Relaxed structures from a DFT study of an ordered monolayer of the sulfonic acid C18H38O3S (R-SO3H → RSO3* + ½ H2, R = octadecyl) on bare Al(111)

They can include metastable forms, forms that only their symmetry keeps from distorting, and reference structures, such as a clean host or a free molecule. Many lattices were held, and may come from another functional. Learned potentials proposed many of the starting structures, and made any amorphous part.

A slab (12 Al, 18 C, 37 H, 3 O and 1 S atoms), relaxed in rev-vdW-DF2 with the first 6 atoms held:
71
Lattice="-4.2304 -2.4424 0 0 -4.8848 0 0 0 54" pbc="T T F"
Al -2.82 -3.257 1
Al 0 -3.257 1
Al -1.41 -0.814 1
Al -1.41 -4.071 3.303
Al -2.82 -1.628 3.303
Al 0 -1.628 3.303
Al -2.816 -4.922 5.697
Al -0.032 -4.869 5.745
Al -1.377 -2.428 5.696
Al -2.787 -3.276 7.919
Al -4.202 -5.691 8.225
Al -1.402 -0.841 8.256
O -1.302 -5.534 10.238
O -0.053 -3.421 10.181
S -0.231 -4.724 10.906
O -3.222 -3.008 11.097
H -1.823 -3.786 12.33
C -0.857 -4.276 12.511
H -3.895 -4.93 12.596
H -1.016 -5.234 13.035
C -4.098 -5.808 13.234
H -3.134 -6.335 13.359
H -1.366 -2.407 14.473
C -0.389 -2.915 14.599
H -3.454 -3.539 14.667
H -0.588 -3.796 15.238
C -3.648 -4.419 15.31
H -2.67 -4.927 15.424
H -0.886 -1.007 16.572
C -4.135 -3.952 16.681
H -2.977 -2.126 16.732
H -0.089 -2.389 17.326
C -3.159 -3.007 17.378
H -2.177 -3.51 17.482
H -0.386 -4.477 18.649
H -2.473 -5.601 18.802
C -3.636 -2.539 18.752
H -3.819 -3.42 19.397
C -2.656 -1.598 19.447
H -1.674 -2.102 19.548
H -4.112 -5.514 20.722
C -3.129 -6.017 20.822
H -1.97 -4.191 20.873
C -2.15 -5.074 21.517
H -3.309 -2.014 21.467
H -1.168 -0.692 21.617
H -3.607 -4.109 22.793
C -2.625 -4.613 22.893
H -1.464 -2.787 22.957
H -2.807 -5.497 23.534
C -1.647 -3.674 23.595
H -0.666 -4.178 23.697
H -3.113 -2.72 24.868
C -2.131 -3.221 24.972
H -0.978 -1.391 25.061
H -2.315 -4.11 25.605
C -1.162 -2.285 25.689
H -0.18 -2.785 25.795
H -2.641 -6.229 26.956
C -1.661 -1.849 27.066
H -0.505 -4.908 27.198
H -1.857 -2.747 27.683
C -0.701 -0.926 27.81
H -3.951 -3.872 27.923
H -2.192 -4.88 29.065
C -1.218 -5.391 29.186
H -0.035 -3.568 29.37
H -1.426 -1.41 29.787
C -0.254 -4.483 29.945
H -3.525 -2.55 30.131
H -0.666 -4.178 30.92

A slab (12 Al, 18 C, 37 H, 3 O and 1 S atoms), relaxed in rev-vdW-DF2 with the first 6 atoms held:
71
Lattice="-4.2304 -2.4424 0 0 -4.8848 0 0 0 54" pbc="T T F"
Al -2.82 -3.257 1
Al 0 -3.257 1
Al -1.41 -0.814 1
Al -1.41 -4.071 3.303
Al -2.82 -1.628 3.303
Al 0 -1.628 3.303
Al -2.813 -4.924 5.694
Al -0.03 -4.872 5.746
Al -1.375 -2.431 5.69
Al -2.777 -3.276 7.914
Al -4.192 -5.691 8.209
Al -1.394 -0.844 8.253
O -1.29 -5.531 10.236
O -0.046 -3.416 10.164
S -0.218 -4.716 10.895
O -3.206 -2.999 11.082
H -1.8 -3.768 12.323
C -0.833 -4.26 12.501
H -3.865 -4.917 12.565
H -0.991 -5.215 13.032
C -4.068 -5.789 13.211
H -3.106 -6.319 13.337
H -1.334 -2.38 14.445
H -3.431 -3.501 14.629
C -0.356 -2.884 14.573
H -0.553 -3.76 15.221
C -3.619 -4.379 15.277
H -2.637 -4.879 15.394
H -0.87 -0.976 16.529
C -4.113 -3.908 16.644
H -2.976 -2.07 16.688
C -3.152 -2.948 17.339
H -0.059 -2.344 17.294
H -2.165 -3.437 17.455
H -0.402 -4.427 18.59
C -3.646 -2.476 18.706
H -2.504 -5.524 18.756
C -2.684 -6.404 19.404
H -3.826 -3.354 19.355
H -1.699 -2.011 19.52
H -4.163 -5.441 20.657
C -3.178 -5.934 20.771
H -2.035 -4.098 20.83
H -3.359 -6.814 21.418
C -2.215 -4.98 21.474
H -1.23 -5.474 21.587
H -3.695 -4.024 22.73
C -2.71 -4.519 22.844
H -1.567 -2.683 22.917
H -2.893 -5.403 23.485
C -1.749 -3.57 23.554
H -0.764 -4.064 23.668
H -3.234 -2.624 24.811
C -2.249 -3.118 24.925
H -1.108 -1.282 25.021
H -2.434 -4.007 25.559
C -1.292 -2.175 25.649
H -0.308 -2.67 25.763
H -2.783 -6.122 26.906
C -1.801 -1.738 27.022
H -0.656 -4.79 27.155
H -1.995 -2.634 27.641
C -0.846 -0.809 27.767
H -4.094 -3.75 27.877
H -2.334 -4.765 29.028
C -1.361 -5.277 29.145
H -0.181 -3.453 29.333
H -1.567 -1.297 29.743
C -0.393 -4.373 29.902
H -3.661 -2.44 30.074
H -0.795 -4.076 30.883

A slab (12 Al, 18 C, 37 H, 3 O and 1 S atoms), relaxed in rev-vdW-DF2 with the first 6 atoms held:
71
Lattice="-4.2304 -2.4424 0 0 -4.8848 0 0 0 54" pbc="T T F"
Al -2.82 -3.257 1
Al 0 -3.257 1
Al -1.41 -0.814 1
Al -1.41 -4.071 3.303
Al -2.82 -1.628 3.303
Al 0 -1.628 3.303
Al -2.823 -4.921 5.749
Al -0.03 -4.861 5.697
Al -1.382 -2.421 5.69
Al -2.816 -3.218 7.919
Al -1.384 -5.683 8.216
Al -0.017 -3.239 8.258
O -4.022 -5.694 10.239
O -1.568 -5.664 10.171
S -2.783 -5.168 10.9
O -2.795 -3.73 11.09
H -2.757 -2.128 12.328
C -2.697 -5.93 12.508
H -0.552 -0.91 12.579
H -3.604 -5.588 13.037
C -1.41 -5.53 13.222
H -1.381 -4.432 13.347
H -1.33 -2.423 14.459
H -3.347 -3.679 14.645
C -1.275 -1.324 14.586
H -2.133 -5.938 15.231
C -4.202 -3.404 15.293
H -4.145 -7.188 15.41
H -4.101 -5.165 16.548
C -4.038 -4.065 16.661
H -1.878 -3.989 16.707
H -0.658 -1.34 17.311
C -2.728 -3.704 17.357
H -2.663 -2.604 17.468
H -2.628 -5.463 18.614
C -2.563 -4.363 18.726
H -0.402 -4.286 18.773
H -3.414 -4.079 19.375
C -1.254 -4.002 19.422
H -1.191 -2.902 19.533
H -1.151 -0.874 20.683
C -1.09 -4.658 20.792
H -3.159 -2.137 20.845
H -1.942 -4.375 21.439
C -4.012 -6.737 21.49
H -3.951 -5.636 21.599
H -3.915 -3.606 22.754
C -3.853 -2.505 22.862
H -1.692 -2.427 22.924
H -0.477 -4.663 23.506
C -2.548 -2.141 23.565
H -2.486 -5.925 23.672
H -2.459 -3.894 24.832
C -2.396 -2.793 24.939
H -0.235 -2.718 25.016
H -3.254 -2.506 25.577
C -1.095 -2.429 25.65
H -1.033 -1.328 25.757
H -1.015 -4.182 26.915
C -0.958 -3.081 27.025
H -3.028 -5.442 27.139
H -1.827 -2.8 27.651
C -3.901 -5.157 27.758
H -3.844 -4.056 27.867
H -3.823 -6.908 29.02
C -3.783 -5.809 29.136
H -1.612 -5.692 29.309
H -0.437 -3.096 29.742
C -2.512 -5.419 29.884
H -2.474 -4.331 30.057
H -2.449 -5.916 30.865

A slab (28 Al, 36 C, 74 H, 6 O and 2 S atoms), relaxed in rev-vdW-DF2 with the first 14 atoms held:
146
Lattice="-9.8709 -2.4424 0 0 -4.8848 0 0 0 54" pbc="T T F"
Al -7.051 -5.699 1
Al -4.23 -5.699 1
Al -8.461 -3.257 1
Al -5.641 -3.257 1
Al -2.82 -3.257 1
Al 0 -3.257 1
Al -1.41 -0.814 1
Al -8.461 -6.513 3.303
Al -7.051 -4.071 3.303
Al -4.23 -4.071 3.303
Al -1.41 -4.071 3.303
Al -5.641 -1.628 3.303
Al -2.82 -1.628 3.303
Al 0 -1.628 3.303
Al -5.657 -4.913 5.599
Al -2.859 -4.864 5.584
Al -9.851 -2.467 5.598
Al -1.428 -2.464 5.574
Al -7.084 -2.429 5.627
Al -4.232 -2.428 5.646
Al -8.434 -4.865 5.67
Al -1.422 -0.845 7.835
Al -9.869 -5.78 7.888
Al -5.747 -3.322 7.885
Al -4.286 -5.702 8.041
Al -2.785 -3.3 8.085
Al -7.107 -5.778 8.363
Al -8.543 -3.311 8.379
O -4.162 -5.88 9.993
O -2.823 -3.058 10.066
O -7.264 -5.623 10.403
O -8.567 -3.547 10.358
S -3.977 -2.316 10.681
O -5.185 -3.107 10.773
O -9.678 -5.663 10.987
S -8.442 -4.904 10.996
H -2.405 -4.961 11.698
H -1.363 -1.44 12.128
C -3.48 -1.856 12.316
C -2.289 -0.91 12.412
H -6.961 -2.792 12.486
C -8.094 -4.606 12.734
H -4.392 -1.384 12.719
H -5.972 -4.204 12.822
H -3.316 -2.804 12.856
H -9.047 -4.176 13.087
C -6.919 -3.71 13.097
H -8.008 -5.62 13.164
H -1.12 -3.456 13.448
C -2.231 -5.274 13.85
H -0.121 -4.796 13.992
H -3.196 -4.777 14.083
C -1.098 -4.302 14.159
H -5.815 -1.528 14.371
C -6.936 -3.362 14.593
H -2.173 -1.245 14.552
H -7.901 -2.881 14.845
H -4.823 -2.927 14.801
C -5.793 -2.433 15.009
H -6.897 -4.289 15.199
H -0.062 -1.973 15.34
C -1.19 -3.803 15.601
H -2.168 -3.302 15.749
H -8.963 -5.791 15.876
C -0.073 -2.851 16.014
H -4.692 -5.07 16.182
H -1.199 -4.673 16.288
C -5.835 -2.003 16.476
H -6.802 -6.388 16.684
H -3.721 -1.57 16.688
C -4.69 -5.946 16.861
H -5.814 -2.897 17.129
H -8.93 -2.999 17.209
C -0.202 -2.376 17.459
H -1.181 -1.872 17.592
H -7.976 -4.38 17.754
C -8.953 -3.874 17.887
H -3.604 -3.649 18.006
H -0.225 -3.253 18.135
C -4.757 -5.46 18.31
H -2.645 -5.03 18.548
H -5.726 -4.949 18.479
C -3.616 -4.515 18.697
H -4.758 -1.448 18.992
H -7.928 -6.465 19.063
C -9.08 -3.392 19.33
H -0.184 -0.439 19.462
H -6.979 -2.963 19.613
C -7.953 -2.45 19.747
H -2.556 -2.203 19.85
H -9.106 -4.265 20.011
C -3.71 -4.015 20.14
H -4.682 -3.503 20.286
H -1.603 -3.582 20.405
C -2.577 -3.069 20.541
H -3.725 -4.882 20.829
H -6.914 -5.034 20.907
C -8.07 -6.843 21.188
H -9.043 -6.33 21.322
H -5.966 -1.532 21.461
C -6.938 -5.901 21.595
H -1.529 -0.757 21.708
H -8.094 -2.827 21.874
C -2.688 -2.568 21.982
H -3.661 -2.054 22.116
H -0.584 -2.14 22.267
C -1.558 -1.625 22.396
H -2.714 -3.436 22.67
H -5.896 -3.594 22.757
C -7.053 -5.405 23.035
H -8.026 -4.89 23.168
H -4.95 -4.978 23.311
C -5.922 -4.463 23.444
H -0.517 -4.202 23.576
H -7.078 -6.272 23.723
C -1.678 -1.129 23.837
H -2.65 -5.498 23.966
H -9.445 -3.148 24.125
C -0.547 -0.19 24.258
H -1.709 -1.998 24.523
H -4.878 -2.162 24.628
C -6.04 -3.971 24.886
H -7.012 -3.453 25.015
H -3.936 -3.553 25.17
C -4.907 -3.037 25.307
H -9.365 -5.223 25.455
H -6.074 -4.841 25.569
C -0.664 -4.588 25.703
H -1.632 -4.066 25.836
H -8.428 -6.621 25.988
C -9.397 -6.102 26.129
H -0.699 -0.576 26.382
H -3.83 -5.624 26.504
C -5.022 -2.552 26.753
H -5.991 -2.033 26.884
H -2.906 -2.141 27.085
C -3.878 -1.624 27.161
H -8.297 -3.825 27.344
H -5.054 -3.426 27.43
C -9.507 -5.627 27.578
H -0.599 -2.657 27.714
H -7.388 -5.236 27.926
C -8.356 -4.712 27.997
H -9.547 -6.506 28.247
H -3.988 -1.269 28.198
H -8.472 -4.36 29.033

A slab (28 Al, 36 C, 74 H, 6 O and 2 S atoms), relaxed in rev-vdW-DF2 with the first 14 atoms held:
146
Lattice="-9.8709 -2.4424 0 0 -4.8848 0 0 0 54" pbc="T T F"
Al -7.051 -5.699 1
Al -4.23 -5.699 1
Al -8.461 -3.257 1
Al -5.641 -3.257 1
Al -2.82 -3.257 1
Al 0 -3.257 1
Al -1.41 -0.814 1
Al -8.461 -6.513 3.303
Al -7.051 -4.071 3.303
Al -4.23 -4.071 3.303
Al -1.41 -4.071 3.303
Al -5.641 -1.628 3.303
Al -2.82 -1.628 3.303
Al 0 -1.628 3.303
Al -9.829 -7.304 5.605
Al -5.63 -4.875 5.63
Al -2.849 -4.919 5.578
Al -7.05 -2.481 5.631
Al -1.391 -2.472 5.575
Al -4.275 -2.425 5.644
Al -8.483 -4.866 5.659
Al -2.822 -3.334 7.833
Al -1.4 -0.832 7.814
Al -7.058 -5.737 7.899
Al -4.189 -5.758 8.21
Al -5.639 -3.337 8.191
Al -0.05 -3.257 8.222
Al -8.477 -3.246 8.214
O -5.47 -3.225 10.13
O -4.172 -1.13 10.136
O -8.66 -3.351 10.155
O -0.132 -2.978 10.166
S -4.565 -2.34 10.948
S -9.266 -4.423 11.021
H -1.228 -0.533 11.353
O -3.422 -3.029 11.508
H -6.433 -6.079 11.73
O -8.29 -5.036 11.896
C -0.637 -1.176 12.031
C -5.61 -1.722 12.239
H -1.287 -1.992 12.39
H -4.361 -4.891 12.614
H -9.184 -6.944 12.71
H -6.024 -2.62 12.731
C -4.838 -5.702 13.19
C -9.815 -2.846 13.152
H -1.628 -4.003 13.692
H -9.133 -3.535 13.681
H -4.018 -1.388 13.665
H -6.58 -4.562 13.801
C -0.885 -4.659 14.185
C -5.738 -5.102 14.273
H -4.507 -3.353 14.554
H -9.414 -5.482 14.654
H -1.462 -0.565 14.705
H -6.196 -5.908 14.877
C -4.942 -4.161 15.173
C -0.048 -3.864 15.193
H -9.099 -6.959 15.557
H -4.07 -4.705 15.589
H -6.615 -3.003 15.937
H -1.624 -2.657 16.09
C -5.73 -3.544 16.327
C -0.776 -3.294 16.411
H -4.496 -1.784 16.464
H -9.303 -4.07 16.681
H -6.126 -4.343 16.982
H -1.217 -4.119 17.006
C -4.847 -2.594 17.131
C -9.678 -4.926 17.276
H -3.93 -3.134 17.439
H -8.786 -5.551 17.485
H -6.405 -6.311 18.1
H -4.228 -5.1 18.344
C -5.48 -1.971 18.373
H -1.255 -1.345 18.432
C -0.351 -1.96 18.607
H -8.892 -2.705 18.713
C -4.492 -5.909 19.052
H -5.791 -2.765 19.078
H -0.673 -2.811 19.24
H -3.547 -1.572 19.234
C -9.166 -3.575 19.343
H -8.239 -4.178 19.431
H -5.901 -4.74 20.223
H -3.703 -3.535 20.199
C -4.95 -5.29 20.369
H -8.264 -6.23 20.714
H -0.621 -4.925 20.672
C -9.558 -3.076 20.735
C -3.881 -4.352 20.925
H -2.922 -4.904 20.986
H -5.17 -6.088 21.102
H -9.787 -3.939 21.392
H -7.507 -2.803 21.361
C -8.452 -2.223 21.363
H -2.963 -1.985 22.039
C -4.185 -3.752 22.294
H -5.148 -3.205 22.262
H -7.493 -4.857 22.668
H -2.108 -3.362 22.734
C -8.732 -6.625 22.788
H -9.688 -6.064 22.81
C -3.072 -2.816 22.762
H -4.323 -4.564 23.033
H -6.65 -6.287 23.269
C -7.611 -5.737 23.331
H -8.877 -2.613 23.456
H -2.089 -5.346 23.879
C -3.277 -2.248 24.163
H -4.247 -1.713 24.21
H -1.183 -1.839 24.507
H -6.614 -3.47 24.593
C -2.152 -1.307 24.59
C -7.819 -5.26 24.769
H -8.785 -4.722 24.844
H -3.36 -3.08 24.89
H -5.725 -4.884 25.167
C -6.692 -4.35 25.262
H -7.909 -6.137 25.44
H -1.135 -3.859 25.736
C -2.311 -0.772 26.011
H -3.281 -5.128 26.098
H -0.21 -0.357 26.324
C -1.181 -4.719 26.433
H -5.659 -2.084 26.512
C -6.862 -3.876 26.705
H -2.369 -1.621 26.719
H -7.826 -3.34 26.805
H -4.762 -3.497 27.071
C -5.728 -2.965 27.179
H -6.934 -4.754 27.375
H -0.12 -2.4 27.592
C -1.318 -4.204 27.867
H -2.289 -3.684 27.972
H -9.079 -6.23 28.223
C -0.18 -3.268 28.27
H -4.646 -5.592 28.44
H -1.359 -5.064 28.561
C -5.884 -2.496 28.626
H -6.845 -1.958 28.731
H -3.774 -2.129 29.052
C -4.738 -1.595 29.088
H -5.957 -3.378 29.289
H -0.305 -2.886 29.296
H -4.887 -1.244 30.121

A slab (28 Al, 36 C, 74 H, 6 O and 2 S atoms), relaxed in rev-vdW-DF2 with the first 14 atoms held:
146
Lattice="-9.8709 -2.4424 0 0 -4.8848 0 0 0 54" pbc="T T F"
Al -7.051 -5.699 1
Al -4.23 -5.699 1
Al -8.461 -3.257 1
Al -5.641 -3.257 1
Al -2.82 -3.257 1
Al 0 -3.257 1
Al -1.41 -0.814 1
Al -8.461 -6.513 3.303
Al -7.051 -4.071 3.303
Al -4.23 -4.071 3.303
Al -1.41 -4.071 3.303
Al -5.641 -1.628 3.303
Al -2.82 -1.628 3.303
Al 0 -1.628 3.303
Al -5.672 -4.915 5.575
Al -2.789 -4.862 5.644
Al -4.215 -2.471 5.576
Al -7.106 -2.421 5.602
Al -1.437 -2.429 5.63
Al -0.014 -0.035 5.625
Al -8.454 -4.867 5.651
Al -4.224 -5.785 7.836
Al -5.652 -3.275 7.811
Al -0.015 -3.293 7.888
Al -7.005 -5.709 8.183
Al -8.457 -3.258 8.167
Al -2.87 -3.317 8.232
Al -1.414 -0.886 8.218
O -6.937 -5.448 10.125
O -8.273 -3.373 10.115
O -2.941 -3.596 10.16
O -1.513 -0.719 10.158
S -2.496 -4.793 10.966
S -7.725 -4.48 10.968
H -5.723 -3.34 11.444
O -3.594 -5.578 11.481
O -8.734 -5.136 11.769
H -0.752 -3.519 11.815
C -6.551 -3.716 12.071
C -1.544 -4.11 12.298
H -7.091 -2.856 12.506
H -5.626 -5.581 12.594
H -0.427 -1.047 12.578
H -2.231 -3.423 12.823
C -6.093 -4.731 13.115
C -0.973 -0.317 13.2
H -4.278 -3.638 13.559
H -9.091 -6.503 13.74
H -6.973 -5.113 13.662
H -1.796 -0.864 13.695
C -5.088 -4.151 14.109
C -0.015 -4.632 14.251
H -4.015 -1.117 14.325
H -8.758 -4.017 14.442
H -5.573 -3.38 14.738
H -0.545 -3.906 14.9
C -4.498 -5.255 14.984
C -9.261 -3.289 15.107
H -5.32 -5.793 15.498
H -2.683 -4.206 15.524
H -7.467 -2.194 15.627
H -0.187 -1.417 15.623
C -3.494 -4.77 16.025
C -8.262 -2.771 16.141
H -2.406 -1.749 16.136
H -7.118 -4.599 16.277
H -3.982 -4.051 16.711
H -8.763 -6.936 16.819
C -2.892 -1.035 16.83
C -7.629 -3.894 16.961
H -3.707 -1.606 17.319
H -1.073 -4.899 17.411
H -8.429 -4.483 17.45
H -5.834 -2.828 17.536
H -0.795 -2.461 17.948
C -1.885 -0.594 17.89
C -6.639 -3.415 18.021
H -5.517 -5.259 18.116
H -2.375 -4.784 18.598
H -7.145 -2.714 18.714
C -1.287 -1.769 18.66
C -6.026 -4.567 18.814
H -2.104 -2.355 19.126
H -6.836 -5.16 19.281
H -9.344 -3.206 19.282
H -4.229 -3.528 19.431
C -0.289 -1.356 19.739
H -9.069 -5.666 19.764
C -5.04 -4.125 19.894
H -3.925 -1.091 19.95
C -9.567 -4.99 20.487
H -0.785 -0.678 20.459
H -5.547 -3.441 20.603
C -4.436 -5.299 20.661
H -0.517 -3.145 20.934
H -5.251 -5.9 21.109
H -7.759 -3.998 21.145
H -2.642 -4.277 21.311
H -7.489 -6.468 21.583
C -8.578 -4.599 21.583
C -3.456 -4.883 21.756
H -2.341 -1.852 21.786
C -7.99 -5.803 22.315
H -9.08 -3.935 22.312
H -3.966 -4.213 22.477
C -2.854 -1.185 22.506
H -8.812 -6.405 22.75
H -3.668 -1.791 22.946
H -6.188 -4.814 22.993
H -1.058 -5.058 23.161
C -7.004 -5.427 23.419
H -5.899 -2.402 23.396
H -0.764 -2.635 23.648
C -1.875 -0.777 23.604
C -6.41 -1.752 24.135
H -7.512 -4.777 24.157
H -2.385 -4.989 24.322
C -1.276 -1.961 24.362
H -7.231 -2.368 24.555
H -4.615 -5.653 24.835
H -2.091 -2.561 24.809
H -9.345 -3.391 24.995
H -4.312 -3.23 25.251
C -5.437 -1.38 25.251
C -0.295 -1.536 25.453
H -9.08 -5.852 25.553
H -5.953 -5.615 25.982
C -4.852 -2.59 25.977
C -9.574 -5.143 26.246
H -0.802 -0.842 26.152
H -5.676 -3.217 26.37
H -0.52 -3.269 26.73
H -3.094 -1.586 26.733
H -7.758 -4.125 26.816
C -3.915 -2.214 27.124
H -2.778 -4.075 27.151
C -8.573 -4.689 27.308
H -7.492 -6.579 27.465
C -3.338 -3.428 27.847
H -4.464 -1.58 27.844
H -9.067 -3.971 27.988
C -7.986 -5.842 28.12
H -4.139 -4.042 28.29
H -8.775 -6.375 28.677
H -2.654 -3.133 28.658
H -7.241 -5.488 28.851

A slab (16 Al, 18 C, 37 H, 3 O and 1 S atoms), relaxed in rev-vdW-DF2 with the first 8 atoms held:
75
Lattice="2.8203 4.8848 0 -2.8203 4.8848 0 0 0 54" pbc="T T F"
Al 0 1.628 1
Al -1.41 4.071 1
Al 1.41 4.071 1
Al 0 6.513 1
Al 0 3.257 3.303
Al -1.41 5.699 3.303
Al 1.41 5.699 3.303
Al 0 8.141 3.303
Al -1.399 2.462 5.653
Al 1.412 2.46 5.653
Al 0.005 4.874 5.678
Al 0.004 9.747 5.7
Al 0.001 1.691 7.945
Al 0.009 6.554 7.935
Al -1.39 4.113 8.343
Al 1.399 4.099 8.319
O 1.585 4.063 10.252
O -1.59 4.162 10.279
S -0.02 9.206 11.107
H 0.1 6.936 11.671
O -0.086 0.696 11.808
C 0.027 7.859 12.273
H 0.723 2.862 12.568
H 0.976 7.991 12.822
C 1.626 2.98 13.189
H 1.555 3.952 13.709
H -0.895 5.78 13.681
C -1.125 6.725 14.21
H -0.423 1.472 14.257
H -0.289 6.905 14.914
C 0.388 1.667 14.983
H 0.13 2.614 15.499
H -2.063 4.481 15.493
H 1.151 4.93 15.955
C -2.38 5.414 16.003
C 1.926 5.169 16.71
H -1.597 5.627 16.757
H 1.592 6.107 17.198
H -0.488 8 17.264
H -0.115 3.52 17.681
C 1.984 4.049 17.75
C 0.645 3.787 18.441
H -0.072 9.182 18.513
H 0.286 4.725 18.911
H -1.719 6.641 19.037
H 1.453 6.976 19.394
C 0.713 2.685 19.501
C -0.632 2.391 20.166
H 1.452 2.967 20.276
H -1.028 3.324 20.614
H -0.143 0.379 20.804
H 0.194 5.566 21.116
C -0.557 1.309 21.245
C 0.913 5.887 21.895
H 0.165 1.62 22.026
H 0.497 6.82 22.324
H 1.42 3.89 22.566
H -1.068 4.155 22.834
C 0.987 4.819 22.988
C -0.369 4.501 23.621
H 1.693 5.149 23.775
H -0.81 5.432 24.027
H 0.159 2.523 24.325
H 0.475 7.661 24.552
C -0.295 3.45 24.73
C -1.654 3.116 25.347
H 0.392 3.801 25.524
H -2.104 4.038 25.765
H 1.69 6.016 26.022
H -0.827 6.251 26.28
C 1.24 6.935 26.442
C -0.123 6.609 27.051
H -0.889 2.392 27.235
H -0.573 7.502 27.516
H -0.049 5.829 27.825

A slab (16 Al, 18 C, 37 H, 3 O and 1 S atoms), relaxed in rev-vdW-DF2 with the first 8 atoms held:
75
Lattice="-5.6405 0 0 0 -4.8848 0 0 0 54" pbc="T T F"
Al -2.82 -3.257 1
Al 0 -3.257 1
Al -4.23 -0.814 1
Al -1.41 -0.814 1
Al -4.23 -4.071 3.303
Al -1.41 -4.071 3.303
Al -2.82 -1.628 3.303
Al 0 -1.628 3.303
Al -1.391 -2.451 5.638
Al -2.833 -0.012 5.641
Al -5.605 -4.849 5.666
Al -4.265 -2.405 5.69
Al -2.824 -3.276 7.884
Al -1.399 -0.811 7.89
Al -0.022 -3.254 8.239
Al -4.216 -0.802 8.194
O -4.317 -0.943 10.118
O -5.559 -3.072 10.174
H -2.94 -3.317 10.924
S -4.88 -2.021 11.019
C -3.426 -2.756 11.744
H -2.778 -1.895 11.989
O -0.111 -1.5 12.043
H -1.814 -4.679 12.719
H -4.359 -4.468 12.699
C -3.696 -3.628 12.965
C -2.36 -4.139 13.515
H -4.224 -3.034 13.732
H -1.721 -3.273 13.776
H -0.607 -1.152 14.439
H -3.133 -1.038 14.482
C -2.503 -0.162 14.737
C -1.146 -0.639 15.258
H -0.528 -4.641 15.518
H -3.047 -4.51 15.539
H -5 -2.585 16.098
H -1.871 -2.439 16.225
C -1.232 -1.567 16.469
C -5.5 -2.056 16.935
H -4.858 -1.182 17.163
H -1.742 -1.046 17.303
H -3.675 -3.983 17.775
H -0.552 -3.853 17.928
C -5.554 -2.976 18.153
C -4.175 -3.453 18.61
H -3.537 -2.574 18.832
H -0.414 -2.448 18.989
H -2.331 -0.475 19.467
H -4.851 -0.366 19.611
C -4.221 -4.367 19.834
C -2.839 -4.83 20.298
H -2.21 -3.945 20.519
H -4.728 -3.839 20.666
H -0.994 -1.849 21.163
H -3.51 -1.742 21.305
C -2.883 -0.856 21.525
C -1.501 -1.312 21.991
H -0.871 -0.425 22.202
H -3.393 -0.326 22.354
H -5.305 -3.221 22.835
H -2.176 -3.095 23.018
C -1.538 -2.214 23.225
C -0.152 -2.681 23.671
H -5.154 -1.798 23.869
H -2.031 -1.675 24.059
H -3.946 -4.588 24.489
H -0.809 -4.465 24.71
C -0.17 -3.581 24.906
C -4.417 -4.047 25.331
H -3.779 -3.163 25.516
H -0.651 -3.043 25.747
H -5.053 -0.952 26.405
C -4.431 -0.056 26.57
H -3.418 -0.394 26.838
H -4.847 -4.405 27.44

A slab (16 Al, 18 C, 37 H, 3 O and 1 S atoms), relaxed in rev-vdW-DF2 with the first 8 atoms held:
75
Lattice="-5.6405 0 0 0 -4.8848 0 0 0 54" pbc="T T F"
Al -2.82 -3.257 1
Al 0 -3.257 1
Al -4.23 -0.814 1
Al -1.41 -0.814 1
Al -4.23 -4.071 3.303
Al -1.41 -4.071 3.303
Al -2.82 -1.628 3.303
Al 0 -1.628 3.303
Al -2.788 -4.855 5.649
Al -4.214 -2.452 5.639
Al -0.017 -0.008 5.639
Al -1.441 -2.403 5.704
Al -0.01 -3.284 7.912
Al -4.218 -0.813 7.88
Al -2.84 -3.276 8.166
Al -1.367 -0.81 8.252
O -2.828 -3.102 10.113
O -1.468 -1.057 10.228
S -2.579 -1.835 10.885
O -3.774 -1.056 11.135
H -0.598 -3.904 11.696
H -5.461 -2.441 12.336
C -0.65 -3.149 12.5
C -1.978 -2.402 12.458
H -2.808 -3.045 12.799
H -1.962 -1.501 13.091
H -4.449 -0.135 13.365
H -1.314 -4.628 13.929
C -0.548 -3.83 13.873
C -4.822 -4.419 14.216
H -4.101 -3.59 14.361
H -0.83 -3.107 14.665
H -3.017 -1.447 15.115
H -5.535 -1.249 15.325
C -4.863 -0.384 15.487
C -3.494 -0.887 15.942
H -2.832 -0.022 16.145
H -5.325 -4.682 16.307
H -1.683 -2.805 16.812
H -4.203 -2.657 16.966
C -3.556 -1.784 17.178
C -2.183 -2.269 17.644
H -1.539 -1.395 17.867
H -4.052 -1.236 18.004
H -0.358 -4.186 18.504
H -2.878 -4.063 18.638
C -2.242 -3.184 18.866
C -0.867 -3.659 19.336
H -0.233 -2.78 19.566
H -2.751 -2.654 19.696
H -4.673 -0.685 20.203
H -1.554 -0.575 20.323
C -0.925 -4.578 20.556
C -5.19 -0.16 21.032
H -4.562 -4.162 21.265
H -1.441 -4.053 21.384
H -3.355 -2.071 21.909
H -0.234 -1.963 22.018
C -5.249 -1.079 22.252
C -3.873 -1.541 22.734
H -3.247 -0.657 22.962
H -0.129 -0.554 23.078
H -2.041 -3.449 23.615
H -4.561 -3.337 23.729
C -3.933 -2.454 23.959
C -2.558 -2.918 24.44
H -1.93 -2.035 24.668
H -4.45 -1.924 24.784
H -0.696 -4.821 25.344
H -3.236 -4.715 25.433
C -2.615 -3.83 25.667
C -1.232 -4.278 26.141
H -0.61 -3.412 26.422
H -3.137 -3.301 26.487
H -1.297 -0.06 27.015
